| compound | symmetry | case | experimental value | method | remark | calculated band gap [eV] |
|---|---|---|---|---|---|---|
| HfZrSiGe | Pm | - | - | rev-vdW-DF2 | - | 0.0 |
| Y2InGaO6 | P-6m2 | - | - | GW (G₀W₀@PBEsol) | - | 3.9 |
| cubic perovskite AlLaO3 | - | +1.5% (110) biaxial strain | unstrained AlLaO3 (perovskite): band gap = 5.6 eV (d-state bandgap) | HSE06@PBE | - | 5.0 |
| tetragonal perovskite TiPbO3 | - | - | - | SCAN | doubtful: it relaxed to a cell whose proportions differ from the given one's by over 8% | 2.0 |
| Zn5MgS3Se3 | P3m1 | - | - | GGA-PBEsol | - | 1.5 |
| TaWS2Se2 | - | sheet, -0.8% uniaxial strain in its plane, at right angles to a shortest lattice vector | - | r2SCAN meta-GGA | - | 0.0 |
| SnTiSrBaO6 | Pmmm | under an applied pressure of 7.5 GPa | - | r2SCAN0 | - | 5.5 |
| Sc6GaC2Bi | P4/mmm | +1% uniaxial strain along [001] | - | GGA-PBEsol | - | 0.0 |
| WS2 (tungsten sulfide) | P63/mmc | +3% (0001) biaxial strain | unstrained WS2 (2H, P63/mmc): band gap = 1.3 eV (bulk) | HSE06@PBE | - | 1.2 |
| TiN (titanium nitride) | - | under an applied pressure of 12 GPa | TiN (rock-salt (B1), Fm-3m) at ambient pressure: band gap = 0 eV (a metal, no gap) | GGA-PBE | - | 0.0 |
| GeTi3O8 | P312 | - | - | HSE06 hybrid DFT | - | 5.1 |
| ZnPbSeTe | R3m | - | - | r2SCAN meta-GGA | - | 0.0 |
| Pt3Cs2S2Se2 | Fmm2 | -1.5% strain applied along the [100] axis | - | HSE06@PBE | - | 2.4 |
| LuTaPtZn | P4mm | - | - | AM05+SOC | - | 0.0 |
| ordered InP0.5As0.5 | P-4m2 | +3% strain applied along the [100] axis | - | HSE06 hybrid DFT | - | 0.3 |
| 2H-CuGaO2 | P63/mmc | +1.6% biaxial strain in the (0001) plane, other dimensions held | unstrained CuGaO2 (phase not stated): optical gap = 3.6 eV (direct absorption edge, at F and L points) | HSE06+D3(BJ) | - | 2.1 |